Calculations on a Ti_i⁰ center in titanium aluminum nitride Ti5Al2N3 (R-3m, rhombohedral) (40-atom cell, chemical potentials of the pure elements) with OFR2 (remark: doubtful: it includes the strain energy of another functional's geometry) yield a defect formation energy of 4.25 eV.

With r2SCAN+D3(BJ), we obtain for the Rh-Cu compound Rh2Cu (P-3m1, trigonal) a density of states within about 0.4 eV of the Fermi level of 1.133 states/eV per atom.

With HSE06, we obtain for a (001) film of LaRuIn4 (about 15 Å thick (on the ordered crystal's own axes), with Ga for the outermost In) (remark: doubtful: the average over energy may be far from the value at the Fermi level itself, and can even change the other way) a density of states within about 0.2 eV of the Fermi level of 0.358 states/eV per atom.

Calculations on a Mn_Pd⁰ center in manganese palladium oxide MnPdO4 (P21/c, monoclinic) (supercell size: 36 atoms) with r2SCAN+rVV10 yield a net spin moment of the cell of 3 μB and a largest spin moment on one atom of 2.574 μB.

Calculations on Cd3Hg2Se2Te3 (Cm, monoclinic) with PBEsol yield a computed gap between filled and empty levels of 0.000 eV.

Calculations on a sheet of copper iodide CuI (P-3m1, trigonal) (number of layers: 3) with HISS+SOC yield a computed smallest direct gap of 3.260 eV and a hole mass (harmonic mean over directions) of 0.383 m_e. Experiment gives bulk CuI (sphalerite, F-43m) a band gap of 2.95 eV (298 K, direct).

With LDA, we obtain for hexagonal PdTe(10-10) (14.4-Å-thick slab) a work function of 5.05 eV.

Calculations on the Sc-Ni-Cu compound ScNiCu (Cmcm, orthorhombic) with r2SCAN+rVV10 yield a density of states within about 0.2 eV of the Fermi level of 0.664 states/eV per atom.

Calculations on a Vac_Sn⁰ center (8-fold site) in Hf-Sn compound Hf5Sn4 (P63/mcm, hexagonal) (Hf-rich limit, 36-atom supercell) with PET-OMAD-S (machine-learned potential) yield a defect formation energy of -0.15 eV.

Calculations on Bi substituting for Al in Pt3Al (P4/mbm) (1 in 8) with PET-MAD-S 1.6 (machine-learned potential) yield a substitution energy of 3.13 eV.

Calculations on a (110)-oriented surface of potassium strontium rhodium hydride KSrRhH6 (F-43m, cubic) (5.4-Å-thick slab) with HISS (remark: doubtful: it includes the strain energy of another functional's geometry) yield a surface energy of 0.36 J/m2.

Calculations on an As_In⁰ center in indium aluminum arsenide InAl3As4 (I212121, orthorhombic) (32-atom cell, chemical potentials of the pure elements) with HSE06 (remark: doubtful: it includes the strain energy of another functional's geometry) yield a defect formation energy of 2.13 eV.